Calculated properties

Pb adatom on free-standing graphene with a divacancy
functional: HSE06+rVV10 on r²SCAN+rVV10 geometries
remark: not checked against measurements; a trap on the path costs more to leave; the highest hop lies on one face, not in the crossing; leaving the opening costs more
barrier to pass through the sheet from where it lands: 0.49 eV

Na adatom on a free-standing 1H-MoS2 monolayer with a single top-side S vacancy, biaxially stretched by 4%
functional: r²SCAN+rVV10
remark: not checked against measurements
barrier to pass through the sheet from where it lands (from above): 4.84 eV
barrier to pass through the sheet from where it lands (from below): 4.74 eV

one Cu atom on free-standing monolayer 1H-WS2 with O in place of one S of the upper face
functional: RPBE on r²SCAN+rVV10 geometries
remark: not checked against measurements
barrier to pass through the sheet from where it lands (from above): 5.12 eV
barrier to pass through the sheet from where it lands (from below): 5.25 eV

one K atom on defect-free freestanding single-layer GaS
functional: RPBE on r²SCAN+rVV10 geometries
remark: not checked against measurements
barrier to pass through the sheet from where it lands: 4.43 eV

one cobalt atom on a free-standing graphene sheet with a single carbon vacancy
functional: HSE06+rVV10 on r²SCAN+rVV10 geometries
remark: not checked against measurements; leaving the opening costs more
barrier to pass through the sheet from where it lands: 3.08 eV

lone silver (Ag) atom on free-standing pristine monolayer 1H-MoS2, lattice stretched 2% in both in-plane directions
functional: RPBE on r²SCAN+rVV10 geometries
remark: not checked against measurements
barrier to pass through the sheet from where it lands: 5.20 eV

one Ta atom on free-standing monolayer 1H-MoTe2 with one Mo vacancy
functional: rev-vdW-DF2 on r²SCAN+rVV10 geometries
remark: not checked against measurements; a trap on the path costs more to leave; leaving the opening costs more
barrier to pass through the sheet from where it lands: 0.09 eV

single Bi atom on freestanding 1T-ZrS2 monolayer with one S vacancy in the top S layer
functional: RPBE on r²SCAN+rVV10 geometries
remark: not checked against measurements; may not be converged
barrier to pass through the sheet from where it lands (from above): 3.37 eV
barrier to pass through the sheet from where it lands (from below): 3.37 eV